{"compound": "ordered Ga0.125Al0.875N", "space_group": "Cm", "system": "Fe-for-Al substitution, ordered-alloy cell, site 2a, N coordination number 4, mean interatomic distance to these N atoms 1.90 Å", "method": "DD-RSH-CAM", "distance from the Fe atom to its nearest neighbour, N (charge +1) [Å]": 1.93, "displacement of the Fe atom from the lattice site (charge +1) [Å]": 0.05, "distance from the Fe atom to its nearest neighbour, N (charge 0) [Å]": 1.96, "displacement of the Fe atom from the lattice site (charge 0) [Å]": 0.01, "distance from the Fe atom to its nearest neighbour, N (charge -1) [Å]": 2.05, "displacement of the Fe atom from the lattice site (charge -1) [Å]": 0.01}
{"compound": "YAl3N4", "space_group": "Cm", "system": "Fe-for-Y substitution, ordered phase of the alloy", "method": "DFT-HSE06", "distance from the Fe atom to its nearest neighbour, N (charge +1) [Å]": 1.83, "displacement of the Fe atom from the lattice site (charge +1) [Å]": 0.04, "distance from the Fe atom to its nearest neighbour, N (charge 0) [Å]": 1.92, "displacement of the Fe atom from the lattice site (charge 0) [Å]": 0.04, "distance from the Fe atom to its nearest neighbour, N (charge -1) [Å]": 2.00, "displacement of the Fe atom from the lattice site (charge -1) [Å]": 0.06}
{"compound": "h-BN", "space_group": "P63/mmc", "system": "Fe-for-B substitution", "method": "DD-RSH-CAM", "distance from the Fe atom to its nearest neighbour, N (charge -2) [Å]": 1.94, "displacement of the Fe atom from the lattice site (charge -2) [Å]": 1.13}